DFT results

At the r2SCAN+rVV10 level, RbYGeS3 (space group P21/m) shows an electrons per atom (filled shells, S 3p) of 4.8 and a band centre from the valence band top (filled shells, S 3p) of -2.46 eV.
According to r2SCAN+rVV10, monoclinic Sr5Bi2 (space group C2/c) has a nearest neighbours (Sr–Bi) of 3.37 Å.
At the r2SCAN+rVV10 level, trigonal LiInThBr6 (space group P-31c) shows a distance to the next valence band of 0.49 eV.
According to r2SCAN, cubic MgPdZn4 (space group F-43m) has a field gradient Vzz (Mg) of 0.00 ×10²¹ V/m², a field gradient Vzz (Pd) of 0.00 ×10²¹ V/m², a field gradient Vzz (Zn) of -2.63 ×10²¹ V/m², a field gradient's asymmetry (Zn) of 0.00, a quadrupole coupling size (Zn) of 7.74 MHz and a highest NQR line (Zn) of 2.32 MHz.